First-principles data

gas-phase reaction TeMe(tBu) → TeMe + tBu
functional: a collision-limit estimate on CCSD(T)//PBE0-D3(BJ)
remark: not checked against measurements; spin-orbit coupling is treated only roughly
log10 of an upper bound on the high-pressure rate constant in s⁻¹ (200 °C): -3.5
log10 of an upper bound on the high-pressure rate constant in s⁻¹ (300 °C): 0.4
log10 of an upper bound on the high-pressure rate constant in s⁻¹ (400 °C): 3.2

amorphous InGaZnO4 generated with a cooling rate of 270 K/ps, In atom (bonded to 7 O; to 6 O without the defect; 2.92 Å from the defect) at interstitial H (charge -1; as a hydroxyl; nearest metals Zn at 2.3 Å, In at 2.5 Å, In at 2.6 Å, In at 2.7 Å and In at 2.9 Å)
functional: r²SCAN
remark: such values missed their lab check, which had only other elements; a learned potential made the glass; metals trap two of the electrons, and in HSE06 such forms are almost never as stable as charge +1
quadrupole coupling C_Q of ¹¹⁵In: -208 MHz
field-gradient asymmetry η: 0.77

the reaction CHCCCH2CHCO* → CHCH2CCCH* + CO* on Rh(211)
functional: rev-vdW-DF2
C-C distance in the transition state (breaking bond): 1.78 Å
magnitude of the transition state's imaginary frequency (rigid slab): 406 cm-1
net Bader charge on the adsorbate in the transition state: -0.73 e
zero-point correction to the forward barrier: -0.06 eV

(0001) surface of ruthenium carrying 4.0 Cl per nm² on the terrace, etch step *RuOCl2 + *Cl → RuOCl3(g) (the Ru is an adatom, and takes Cl from the terrace), surface unit cell of 1.01 nm²
functional: r2SCAN+rVV10
remark: the saddle may be that of another motion
zero-point correction to the activation barrier: -0.01 eV

pristine (-111) facet of m-ZrO2, C atom (bonded to 3 H and N; one of 4 alike) of intact adsorbed Hf(NEtMe)4, θ = 0.75 nm⁻²
functional: r2SCAN ΔSCF on r2SCAN+rVV10 geometries
remark: its lab check passed, but had no case like this
core-level C 1s binding energy (from the vacuum level of the adsorbate-free surface, calibrated to one measured line): 289.98 eV

non-crystalline SiO2 with 4.1 surface OH groups per square nanometer, tricarbonyl(trimethylenemethane)ruthenium adsorbed on a full inhibitor layer of (3-aminopropyl)triethoxysilane (bound by APTES + H* → SiC7H18NO2* + C2H6O; 1.4 per nm²), less one molecule per cell,, 1.45 nm² surface unit cell
functional: r2SCAN+rVV10
remark: one patch of a glass that a learned potential made; the slab has a lower form
shortest distance from the molecule's Ru to the surface's H: 2.78 Å
height of the precursor's Ru above the undisturbed layer's top heavy atom: -0.8 Å
net Bader charge of the adsorbed molecule: 0.03 e

non-polar orthorhombic (Pbcn) HfO2 with Sc on 6.25% of the cation sites and F on 3.12% of the anion sites, stress-free, one quasi-random Hf30Sc2O62F2 cell
functional: DFT-LDA
remark: not checked against measurements
shortest edge of the pseudocubic cell: 4.880 Å
middle edge of the pseudocubic cell: 5.151 Å
longest edge of the pseudocubic cell: 5.643 Å

bare Ir(111), Zr atom (in C9H17N2Zr; bonded to 2 N and 5 C, and to 3 Ir of the surface) of reacted ZrCp(NMe2)3 (split into C9H17N2Zr (on Ir) and C2H6N (on Ir)), coverage 0.98 per nm²
functional: r2SCAN on r2SCAN+rVV10 geometries
remark: other products may be lower
Bader charge of Zr (ground state): 2.05 e
Bader charge of Zr (with the core hole, counting its charge): 1.74 e
adsorbate's gain of Bader electrons with the core hole (which overstates the charge transfer): 1.10

gallium oxide Ga2O3 in R-3c, γ-line for a rigid shift of 1/3[20-2-1] on the (01-12) plane, interplanar spacing 1.43 Å at the slip plane
functional: LDA on r2SCAN geometries
remark: not checked against measurements
unstable stacking fault energy (relaxed only along the normal): 3556 mJ/m²

the gas-phase ion-pair formation e⁻ + SeMe → Se⁻ + CH3⁺ + e⁻
functional: CCSD(T)//ωB97X-D3(BJ)
remark: not checked against measurements
thermochemical threshold energy at 0 K: 10.46 eV

AlMe2Cl adsorbed on the bare Mo(110) surface, 0.89 intact molecules per nm²
functional: r2SCAN+rVV10
remark: at best metastable, as a reacted form is lower in r2SCAN+rVV10
shortest bond from adsorbate Al to surface Mo: 2.71 Å
shortest bond from adsorbate Cl to surface Mo: 2.60 Å
largest change in Al-Cl bond length on adsorption: 0.186 Å
largest change in Al-C bond length on adsorption: 0.046 Å
largest change in C-H bond length on adsorption: 0.021 Å

gaseous c-C5HF7, name: 1,3,3,4,4,5,5-heptafluorocyclopentene
functional: PBE0-D3(BJ)//ωB97X-D3(BJ)
vertical ionization energy: 11.55 eV
adiabatic ionization energy: 11.06 eV

octafluorocyclobutane adsorbed on bare NiSi(010), in the setting Pnma, whose b is the shortest axis, coverage 0.89 per nm², intact
functional: r2SCAN+rVV10
remark: the thin slab distorts; the surface is metastable, as it has a lower form; at best metastable, as a reacted form is lower in r2SCAN+rVV10
deformation energy of the surface: 0.00 eV
deformation energy of the adsorbate: 0.01 eV
interaction energy of the deformed adsorbate and surface: -0.39 eV
nonlocal dispersion term of the adsorption energy: -0.31 eV

aqueous-phase hydrolysis of the Si-O linkage by H3O⁺ in the SiF3-OSi(OSiH3)3 cluster representing SiO2, plus 3 explicit H2O, etchant conc. 1 M, proceeding associatively
functional: ωB97M-V/SMD//B3LYP-D4
remark: this method missed its lab check; probably too high, as the hydronium must stay beside the bond
electronic energy of the third intermediate relative to the separated reactants (adduct): -21.9 kJ/mol
electronic energy of the fourth transition state relative to the separated reactants (Si-O breaks): -20.3 kJ/mol
electronic energy of the product complex relative to the separated reactants: -21.0 kJ/mol

the gas-phase dissociative ionization e⁻ + AlOF2 → AlF2 + O⁺ + 2 e⁻
functional: ωB97M-V//ωB97X-D3(BJ)
remark: not checked against measurements; unsure, as CCSD(T) disagrees
thermochemical threshold energy at 0 K: 18.43 eV

bare Ru(0001) against SiOCH (modelled by methylated amorphous SiO2 with 2.8 Si-CH3 and 1.4 OH per nm²), initial uptake of tricarbonyl(trimethylenemethane)ruthenium after the inhibitor thiophene (100 Pa; a layer with a one-molecule gap in each cell wherever it stays), p_precursor = 10 Pa
functional: transition-state theory on optB88-vdW//r2SCAN+rVV10 (no better than guessing on published processes)
remark: r2SCAN+rVV10 missed its lab check on sticking probabilities; first steps on ideal surfaces, not a film's selectivity; one patch of a glass that a learned potential made; the slab may have a lower form; this approach missed its lab check on selectivity; uptake on Ru(0001) is rough; uptake on SiOCH may be too low
log10 of the uptake rate on Ru(0001) over that on SiOCH (150 °C): 7.3